DFT results

Calculations on HgSc2SeTe3 (No. 1) (on the lattice of HgAl2SeTe3) with r2SCAN yield a min. optical phonon freq. at Γ (imag. as negative) of 25.16 cm⁻¹.
With PET-MAD-S 1.6 (machine-learned potential), we obtain for In2SnBi2 (C2/m) (+0.5% biaxial strain in the (100) plane) (remark: doubtful: it relaxed to a cell whose proportions differ from the given one's by over 8%) an average volume per atom of 29.7 Å3/atom.
With PET-OMat-S (machine-learned potential), we obtain for RbMgBi (P4/nmm) (remark: without LO-TO splitting) a highest phonon wavenumber at q = 0 (without LO–TO splitting) of 228 cm⁻¹.
Calculations on LaIr$_{3}$Zn$_{2}$ (P6/mmm) with r2SCAN yield a mass density of 13.46 g/cm3, a mean nearest-neighbour distance of 2.657 Å, an a-axis length of 5.480 Å, a cell parameter along the c axis of 4.013 Å and a mean distance between the iridium site and the 8 closest atoms of 2.648 Å.
With PBEsol, we obtain for PbSnSSe (R3m) (uniaxial strain ε = +0.8% along [1-100]) a strain energy per atom of 0.312 meV atom⁻¹ and a σ$_{uniaxial}$ (tensile > 0) of 0.483 GPa.
With PBEsol, we obtain for PbSe$_{2}$ (Pa-3) (+2.4% (111) biaxial strain) (remark: without LO-TO splitting) a highest phonon wavenumber at q = 0 (without LO–TO splitting) of 264 cm⁻¹.
Calculations on Zr$_{2}$VIn$_{3}$ (R-3m) with HSE06 (remark: without LO-TO splitting) yield a highest phonon wavenumber at q = 0 (without LO–TO splitting) of 340 cm⁻¹.
With r2SCAN, we obtain for BaTiV$_{2}$O$_{8}$ (C2/m) a hole eff. mass (directional harmonic avg.) of 2.251 m_0.
Calculations on MgZnAsI (R-3m) with r2SCAN+D3(BJ) yield an average volume per atom of 24.2 Å3/atom.
Calculations on IrAgCu$_{3}$ (Cm) (+2.4% (001) biaxial strain) with r2SCAN yield a theoretical energy band gap of 0.00 eV.
With PBEsol, we obtain for NiZrF$_{6}$ (R-3) a mass density of 3.481 g/cm3, a mean nearest-neighbour distance of 1.983 Å, an a-axis length of 5.621 Å and a mean distance between the nickel site and the 6 closest atoms of 1.980 Å.
Calculations on ilmenite MgSnO$_{3}$ with DD-r2SCANH yield a theoretical energy band gap of 5.93 eV. As measured, MgSnO3 (phase not stated) has an optical gap of 3.38 eV (film, direct allowed, spray-deposited from 1:1 Mg:Sn solution, annealed at 500 C, Tauc plot).
Calculations on MgTl$_{2}$SiSe$_{4}$ (I-42m) with HSE06 yield a formation enthalpy of -0.75 eV atom⁻¹.
Calculations on zinc-blende BeS (F-43m) (-1% biaxial strain in the (111) plane) with HSE06 yield a theoretical E$_{g}$ (direct) of 6.729 eV.
Calculations on MnCo$_{4}$Ga$_{3}$ (R-3m) (-3.6% (0001) biaxial strain) with r2SCAN yield a density of electronic states g(E) within roughly 0.2 eV on either side of the Fermi level of 0.511 states/eV per atom, a spin polarization around the Fermi energy of 35.39 %, a largest single-site spin moment (m$_{max}$) of 3.208 μ_B, a strain energy per atom of 40.13 meV atom⁻¹ and a mean in-plane stress (negative in compression) of -15.92 GPa.
With HSE06, we obtain for BaAgSi (P6$_{3}$/mmc) a density of electronic states g(E) within roughly 0.2 eV on either side of the Fermi level of 0.615 states/eV per atom.
Calculations on alpha-CO (P213) with LDA yield a theoretical energy band gap of 5.20 eV.
Calculations on chalcopyrite AgAlS$_{2}$ (I-42d) (-1.2% (001) biaxial strain) with HSE06 yield a theoretical energy band gap of 3.19 eV. As measured, unstrained AgAlS2 (chalcopyrite, I-42d) has a band gap of 3.13 eV.
With HISS+SOC, we obtain for ordered Mg$_{0.5}$Zn$_{0.5}$S$_{0.75}$Se$_{0.25}$ (Pm) a theoretical E$_{g}$ (direct) of 3.825 eV.
Calculations on CuAu-type CuGaS$_{2}$ with r2SCAN yield a c$_{33}$ of 115.4 GPa, a c$_{44}$ of 54.45 GPa, a Poisson's ratio (Voigt–Reuss–Hill average) of 0.306, a longitudinal sound velocity v$_{l}$ (polycrystalline) of 5.593 km/s, a transverse acoustic velocity v$_{T}$ in polycrystalline form of 2.957 km/s and a θ$_{D}$^el of 371.7 K. Experimentally, CuGaS2 (I-42d) has a Debye temperature of 356 K (single crystal).
With HSE06, we obtain for Rh$_{3}$Sb (P6$_{3}$/mmc) a density of electronic states g(E) within roughly 0.2 eV on either side of the Fermi level of 0.566 states/eV per atom.
With PBEsol, we obtain for Ta$_{3}$Mn$_{3}$Ir$_{3}$Al$_{2}$Tl (Imm2) (ε$_{biax}$ = -2.25% in the (001) plane, all other strains zero) (remark: doubtful: the gap is so narrow that the bands may be crossed or inverted) a theoretical E$_{g}$ (direct) of 0.138 eV.
Calculations on NiAg$_{2}$Sn$_{2}$ (P-6m2) with MS2 yield a density of electronic states g(E) within roughly 0.2 eV on either side of the Fermi level of 0.366 states/eV per atom.
With PBEsol, we obtain for VFeF$_{6}$ (R-3) (-1% (0001) biaxial strain) an a-axis length of 5.292 Å, a cell parameter along the c axis of 13.33 Å, a mass density of 3.401 g/cm3, a mean nearest-neighbour distance of 1.883 Å, a minimum first-shell distance around F of 1.871 Å and a longest F–neighbour distance in the first coordination sphere of 1.970 Å.
With HSE06, we obtain for ordered Ga$_{0.75}$Al$_{0.25}$As$_{0.25}$Sb$_{0.75}$ (P3m1) (uniaxial ε_[11-20] = -3%, ε$_{⊥}$ = 0) a strain energy per atom of 8.690 meV atom⁻¹ and a σ$_{uniaxial}$ (tensile > 0) of -3.476 GPa.
With LC-ωPBE, we obtain for Na$_{4}$H$_{2}$O$_{2}$BrCl (Pm) a theoretical E$_{g}$ (direct) of 10.33 eV.
Calculations on MoPd$_{3}$ (P6$_{3}$/mmc) with SOGGA11 yield a density of electronic states g(E) within roughly 0.4 eV on either side of the Fermi level of 0.970 states/eV per atom, a modulus of rigidity (Hill average) of 76.56 GPa, a polycrystalline Young's modulus (Hill) of 203.4 GPa, a c$_{11}$ of 318.0 GPa, a c$_{12}$ of 149.7 GPa and a c$_{13}$ of 125.2 GPa.
Calculations on PbZrCaSrO6 (R3) (-1.6% uniaxial strain along [1-100]) with G0W0+BSE yield a binding energy E$_{bind}$ of the lowest momentum-direct exciton of 0.505 eV and a refractive index at λ = 589 nm from the Bethe–Salpeter equation of 2.294.
With PET-OMAD-S (machine-learned potential), we obtain for LuWO$_{4}$ (P2/c) (P = 10 GPa) a min. optical phonon freq. at Γ (imag. as negative) of 84.56 cm⁻¹.
With r2SCAN, we obtain for RbIrSe$_{2}$ (R-3m) (cell parameters taken from KIrSe$_{2}$) a theoretical E$_{g}$ (direct) of 1.432 eV.
With r2SCAN, we obtain for SrNa$_{2}$SiTe$_{4}$ (I222) (cell parameters taken from SrAg$_{2}$SiTe$_{4}$) (remark: without LO-TO splitting) a highest phonon wavenumber at q = 0 (without LO–TO splitting) of 370 cm⁻¹.
With r2SCAN+SOC, we obtain for La$_{3}$Tl$_{2}$Ga (P-3m1) an average volume per atom of 29.8 Å3/atom.